Computed values

RPBE//r²SCAN+rVV10 run on H-terminated Si(001)-(2×1) under −1.5% in-plane strain, neutral Te atom on Si's site, 2.29 nm² simulation cell (remark: r2SCAN+rVV10 missed its lab check) finished: energy change on moving the atom from the ninth layer to the top layer = -0.78 eV, segregation energy from the ninth to the second atomic layer, negative if favourable = -0.30 eV, layer-9-to-layer-3 segregation energy, inter-row position, negative values favour segregation = 0.02 eV, ΔE(9→4) between dimer rows, negative when favorable = -0.07 eV, ΔE(9→4) under a dimer row, negative when favorable = 0.20 eV, layer-9-to-layer-6 segregation energy, negative values favour segregation = 0.01 eV
rev-vdW-DF2//r²SCAN+rVV10 run on H-covered Ge(001)-2×1, neutral Bi atom on Ge's site, 1.28 nm² cell (remark: r2SCAN+rVV10 missed its lab check; includes a rearrangement of the surface) finished: energy change on moving the atom from the ninth layer to the top layer = -0.16 eV